Computed values

ωB97X-D3(BJ) predicts that gaseous MoF4Cl⁻ (triplet, anion of: chlorotetrafluoromolybdenum) has a highest Hirshfeld spin population on one F atom of 0.10 and a Hirshfeld spin population on the Cl atom of 0.09.
ωB97X-D3(BJ) predicts that gaseous SnF4(PMe3)⁺ (doublet, cation of: tetrafluoro(trimethylphosphine)tin) has a highest Hirshfeld spin population on one F atom of 0.02 and a Hirshfeld spin population on the trimethylphosphine ligand of 0.89.